Computed values

Q: What does r2SCAN give for Ti segregated to a substitutional site at the Σ5 (210)[001] STGB in fcc Cu (boundary decorated with one Ti atom per 0.14 nm², elongated along its normal at 0 K with the cross-section held fixed, bicrystal cell of 30 sites, smallest width 3.6 Å, interboundary distance 12 Å, strain computed from the undecorated bicrystal's length)?
A: The distance between the Cu-Ti neighbours that the load stretches most (at 0% strain) is 2.81 Å and the largest void radius r_void to the nearest atomic center at ε = 0% is 1.8 Å.